Calculated properties

r²SCAN gives Sr$_2$Al$_2$O$_5$ [Ima2, no. 46] a ΔE$_f$ of -3.21 eV atom⁻¹.
HSE06 with spin-orbit coupling where it matters, at 300 K predicts that MgTiN$_2$ [R$\bar{3}$m, no. 166] has a HSE06 hole DOS mass of 0.77 m_e.
GGA-PBEsol gives Ti$_6$ZnSn [P$\bar{6}$m2, no. 187] a G-modulus of 53 GPa and a Young's modulus of 140 GPa.
r²SCAN predicts that the (114) surface of La3Pt4Zn4 [Immm] has a workfunction of 3.34 eV.
r²SCAN gives normal spinel Zn$_2$SnO$_4$ a ΔE$_f$ of -1.62 eV atom⁻¹.
r²SCAN predicts that Li$_2$LaCu$_9$ [R$\bar{3}$m, no. 166] (slab: large) (remark: −2.99 eV and −2.42 eV on other faces) has a ΔE_S* (r2SCAN) of -2.43 eV.
r²SCAN predicts that neutral V$_{Ir}$ in NiIr$_3$ [I4/mmm, no. 139] (iridium-rich environment) has a ΔE$_f$ of 1.67 eV.
r²SCAN predicts that the (001) surface of VNi [I41/amd] has a γ$_{surf}$ of 2.39 J m⁻².